crystal	symmetry	system	method	remark	result
GeSi4Sn3	Cm	-	DFT (LDA)	-	density of states within about 0.4 eV of the Fermi energy 0.067 states/eV per atom
Co2GeLa	R-3m	-	DFT (r2SCAN)	-	atomic volume 17.8 Å³/atom
In3N4Sc	Pm-3m	carbon substituting for nitrogen (CN) (next to 4 In and 2 Sc), 25% C	DFT (PBEsol)	-	a-axis lattice constant 4.635 Å; mean dopant–neighbour distance over the 6 closest atoms 2.318 Å; change in average atomic volume 2.023 %
Al2InSb3	P3m1	-	PBE+D3	doubtful: it includes the strain energy of another functional's geometry	heat of formation -0.15 eV atom⁻¹